compound	case	theory	remark	result
single Sn adatom on the Re(0001) surface	-	transition-state theory on PBEsol with r2SCAN+rVV10's prefactor	the same calculation in r2SCAN+rVV10 missed its lab check on barriers; only a scale, as the barrier is under 3 kT	rate per path of hopping in the easiest direction (250 °C) 1.1e+11 s⁻¹; rate per path of hopping in the easiest direction (400 °C) 1.9e+11 s⁻¹
one Cl atom on free-standing monolayer h-BN, four-atom hole around one B (that B and its three neighbours removed)	where it comes down on the surface	HSE06-D3(BJ) on r2SCAN+rVV10 geometries	bonds of the sheet break open	net spin moment 1 μB; calculated gap between the filled and empty levels at Γ (in a periodic sheet of 68 atoms) 2.89 eV
In2O3 in the amorphous state	O atom (bonded to 4 In; 3.14 Å from the defect) at an O vacancy with one H 2.1 Å away (charge -1; as H on metal; the missing O was bonded to 3 In; the metals nearest to the vacant site are In at 1.6 Å, In at 1.8 Å, In at 2.1 Å, In at 3.6 Å and In at 3.8 Å)	LAK on r2SCAN geometries	such values missed their lab check; a learned potential made the glass; it may ionize in a larger cell; metals trap two of the electrons, and in HSE06 such forms are almost never as stable as charge +1	quadrupole coupling C_Q of ¹⁷O -3.22 MHz
reactant complex (RC) for the abstraction Al(CH3)2Cl(g) + F(g) → Al(CH2)(CH3)Cl(g) + HF(g)	doublet state	r2SCAN-D4//ωB97X-D3(BJ)	not checked against measurements	enthalpy at 298 K relative to the separated reactants -365.0 kJ/mol